1. reaction Ti(N(CH3)2)Cl* → Ti(N(CH3)2)* + Cl* on N/Ti-terminated TiN(100): RPBE//rev-vdW-DF2 activation barrier relative to the adsorbed reactant 1.59 eV
2. NiAl(110) (clean surface), surface Ni atom (bonded to 6 Al and 3 Ni, and to C of the adsorbate; 0.1 Å below the adsorbate-free surface's top heavy atom; one of 2 alike) beside reacted CF (split into C (on Al and Ni) and F (on Al)), surface coverage 1.08 nm⁻²: r2SCAN on r2SCAN+rVV10 geometries (remark: other products may be lower) ground-state partial charge on Ni from Bader analysis -1.07 e, final-state Bader charge of Ni, including the core-hole charge -0.52 e
3. fluorinated β-Ga2O3(010), with 2.9 terminal F and 8.7 bridging F per nm², band of the Ga-F stretch of F bonded to Ga (4 modes per cell), cell covering 1.4 square nanometres: DFT (PBEsol) (remark: not checked against measurements) IR intensity per cell with the field normal to the surface 120 km/mol
4. dissociative electron attachment to gas-phase CF3CH=CF2 giving F⁻ + CF2CHCF2, parent molecule: 1,1,3,3,3-pentafluoropropene: B2GP-PLYP-D3(BJ)//ωB97X-D3(BJ) (remark: not checked against measurements) thermodynamic threshold (T = 0 K) 1.63 eV
5. a-Ga-Zn-O (cation ratio Ga:Zn = 1:1), Ga atom (bonded to 4 O; 3.76 Å from the defect) at an O vacancy holding one H (charge +1; as H on metal; the missing O was bonded to 2 Ga and 1 Zn; nearest metals Zn at 1.9 Å, Ga at 2.1 Å, Ga at 2.2 Å, Ga at 3.2 Å and Zn at 3.2 Å): HSE06 on r2SCAN geometries (remark: such values missed their lab check; a learned potential made the glass) ⁷¹Ga C_Q -14.3 MHz
6. ruthenium complex Ru(cyclo-C(CHCH3)CHCHCHCHCH)(CH2CHCHCH2) adsorbed on the (10-11) face of Ru: RPBE//rev-vdW-DF2 (remark: the same calculation in rev-vdW-DF2 missed its lab check; a bond is so stretched that an adsorbate may be little more than its pieces) formation energy referenced to solid Ru and gas-phase CH4 and H2 12.79 eV
7. gaseous RuOI2⁺, doublet, cation of: diiodooxoruthenium: ωB97X-D3(BJ) Hirshfeld partial charge on ruthenium 0.55 e, Hirshfeld partial charge on oxygen -0.08 e, Hirshfeld charge on each I atom 0.27 e, Hirshfeld spin density on Ru 0.37, Hirshfeld spin density on O -0.12, Hirshfeld spin population on each I atom 0.38
8. ligand-exchange equilibrium [AsO2(HO2)(OH)]⁻ + H2O2 ⇌ [AsO2(HO2)2]⁻ + H2O in water, ligand, in any protonation state: peroxide: ωB97M-V/SMD//B3LYP-D4 with no outer waters (remark: not checked against measurements, and ωB97M-V/SMD's mean absolute error on binding constants is 8.1 log units) log Keq at 25 °C -3.6, standard Gibbs energy of reaction (ΔrG°) at 25 °C 20.3 kJ/mol
9. clean Pt(111) compared with amorphous SiO2 with an OH density of 4.1 nm⁻², initial uptake of MoCl5 with no inhibitor, at 10 Pa precursor: transition-state theory on optB88-vdW//r2SCAN+rVV10 (no better than guessing on published processes) (remark: r2SCAN+rVV10 missed its lab check on sticking probabilities; first steps on ideal surfaces, not a film's selectivity; one patch of a glass that a learned potential made; the limits are for a further step that takes 1 s or no time; the slab has a lower form; this approach missed its lab check on selectivity; uptake on Pt(111) may be too high; uptake on SiO2 may be too low) lower bound on log10 of the ratio of uptake rates, Pt(111) to SiO2, at 550 °C -2.0, upper estimate of log10 of the uptake rate on Pt(111) relative to SiO2 at 550 °C 1.0
10. non-crystalline HfO2 with 6.7 surface OH groups per square nanometer, reaction GaMe3 → GaMe2* + Me* (GaMe3 = trimethylgallium), cell footprint 1.19 nm²: r2SCAN+rVV10 (remark: one patch of a glass that a learned potential made) qB(reacting Hf, TS) from Bader charge analysis 2.67 e, qB(reacting O, TS) from Bader charge analysis -1.31 e, qB(reacting Ga, TS) from Bader charge analysis 1.49 e, qB(reacting C, TS) from Bader charge analysis -0.54 e
11. the gas-phase reaction Se(OiPr)2 → Se(OiPr) + OiPr: a collision-limit estimate on ωB97M(2)//PBE0-D3(BJ) (remark: not checked against measurements) upper-limit estimate of log10(k∞ / s⁻¹) at T = 200 °C -7.7, upper-limit estimate of log10(k∞ / s⁻¹) at T = 300 °C -2.8, upper-limit estimate of log10(k∞ / s⁻¹) at T = 400 °C 0.7
12. orthorhombic Pt5Al3 (Pbam, no. 55), r2SCAN cell and atomic positions, with b > a > c: r2SCAN + spin-orbit coupling + Boltzmann transport with a constant mean free path (remark: the same calculation in r2SCAN missed its lab check) apparent carrier density 1/(e·abs(⟨RH⟩)) at 295 K 1.20 ×10²² cm⁻³, μH/λ at 295 K (mean free path λ in nm) 2.49 cm²/Vs
13. aqueous reaction in which the HO2⁻ anion oxidizes the germanium–silicon bond of the SiGe model cluster GeHF2-SiH3, 3 extra explicit H2O, [etchant] = 1 M, multistep oxidation pathway: LC-ωPBE-D3(BJ)/SMD//B3LYP-D4 (remark: this method missed its lab check; no saddle was found, so a constrained structure stands in for it) first transition-state free energy referenced to the reactants at infinite separation (germanium–oxygen bond formation, 25 °C) 21.6 kJ/mol
14. β-Si3N4(0001) with 6.0 NH2 and 6.0 NH per nm², band of the antisymmetric N-H stretch of NH2 bonded to Si (one mode per cell) at the reacting site before the step N-MoF5* + NH3 → N-MoF4(NH2)* + HF (earlier: MoF6 binds at N-H and loses F as HF; one surface proton had also moved), 1.5 nm² cell: r2SCAN+rVV10 (remark: not checked against measurements) IR intensity per cell with the field normal to the surface 0.2 km/mol
15. 4H-silicon carbide, (C_i + B_Si) complex, 4H polytype, charge 0, Cs symmetry, local vibrational mode: the 2nd highest of 5: DFT (r2SCAN) mode kinetic energy fraction on the defect B 0.49, mode KE fraction on one C at 1.58 Å from defect B (higher of 2 values) 0.22, kinetic energy fraction of the mode localized on the smaller contributor of the 2 C neighbors at 1.58 Å from the defect B 0.21, vibration angle of the defect's B atom with respect to the c-axis 90 °
16. gas-phase dissociation BCl(NEtMe)⁻ → BCl + NEtMe⁻: ωB97M-V//ωB97X-D3(BJ) (remark: not checked against measurements) D(0 K) 3.61 eV